Computed values

Sr3BiO6 (R-3), neutral Sr-on-Bi antisite (site 2 of 2), 40-atom cell
functional: DFT-LDA
N(E) within ~0.4 eV of EF: 1.098 states/eV per atom

tetragonal Ba-Al compound Ba₂Al (I4/mmm, tetragonal), Pb_Al center, 1 in 9
functional: HSE06 hybrid DFT
N(E) within ~0.4 eV of EF: 0.715 states/eV per atom

tetragonal Mg-Sc-Ru compound MgSc₃Ru₂ (P4/mmm, tetragonal), Ag_Mg center, 25% Ag
functional: WC
N(E) within ~0.4 eV of EF: 0.563 states/eV per atom

tetragonal LaZrGe (lanthanum zirconium germanide) (I4/mmm, tetragonal), Ga_Ge center, 1 in 10
functional: HSE06 hybrid DFT
N(E) within ~0.4 eV of EF: 1.051 states/eV per atom

tetragonal Rh-Pd-Al compound Rh₂PdAl₃ (P4/mmm, tetragonal)
functional: DFT (PBEsol)
N(E) within ~0.4 eV of EF: 0.323 states/eV per atom
Voigt–Reuss–Hill shear modulus: 82.40 GPa
VRH-averaged elastic modulus E: 216.8 GPa
elastic constant C11: 314.2 GPa
elastic constant C12: 120.4 GPa
elastic constant C13: 168.0 GPa

tetragonal Sr-Ga compound SrGa₆ (P4/mmm, tetragonal)
functional: LDA (VWN)
N(E) within ~0.4 eV of EF: 0.314 states/eV per atom

rhombohedral Ca₃Sc₃ZnS₈ (calcium scandium zinc sulfide) (R3̄m, rhombohedral), Zn_Sc× center, 60-atom cell
functional: HSE06 hybrid DFT
remark: doubtful
N(E) within ~0.4 eV of EF: 0.205 states/eV per atom

Sc3AlN2 (P63/mmc), B substituting for N, 1 in 16
functional: HISS
N(E) within ~0.4 eV of EF: 0.241 states/eV per atom

trigonal Sc₂C (discandium carbide) (P3̄m1, trigonal), Cd_Sc center, 1 in 18
functional: r2SCAN+SOC
N(E) within ~0.4 eV of EF: 0.658 states/eV per atom

Pd9ZnBi2 (P4/mmm), Cd substituting for Pd (site 4 of 4), 11.1% Cd
functional: DFT-LDA
N(E) within ~0.4 eV of EF: 0.462 states/eV per atom

trigonal ordered Ta₀.₂₅Nb₀.₇₅Co₂ (P3m1, trigonal), Co_Nb× center (next to 12 Co and 4 Nb), 36-atom cell
functional: r2SCAN meta-GGA
N(E) within ~0.4 eV of EF: 1.123 states/eV per atom
electron spin polarization in an energy window around EF: -23.43 %
M_tot per cell: 44.49 μ_B
largest on-site spin moment: 1.802 μ_B

monoclinic V₂NiSi₂ (vanadium nickel silicide) (C2/m, monoclinic), Cu_Ni center, 1 in 6
functional: HISS
remark: doubtful: the cell isn't fully relaxed
N(E) within ~0.4 eV of EF: 0.305 states/eV per atom

tetragonal Y-Pd-In compound YPd₉In₂ (P4/mmm, tetragonal), Pd_In× center, 24-atom cell
functional: r2SCAN+SOC
N(E) within ~0.4 eV of EF: 0.782 states/eV per atom

rhombohedral Hf₄Zr₂TiN₇ (hafnium zirconium titanium nitride) (R3m, rhombohedral), O_N center (site 4 of 7), 14.3% O
functional: HSE12s
N(E) within ~0.4 eV of EF: 0.295 states/eV per atom

famatinite Cu₃SbS₄ (I4̄2m, tetragonal)
functional: r2SCAN meta-GGA
N(E) within ~0.4 eV of EF: 0.234 states/eV per atom

triclinic Ni-Pd-Sn compound NiPd₂Sn₄ (P1, triclinic)
functional: r2SCAN+rVV10
N(E) within ~0.4 eV of EF: 0.381 states/eV per atom
energy of mixing ΔE_mix (reference states: Ni₃Sn₄ and Pd₃Sn₄, both in space group C2/m): 12.02 meV per atom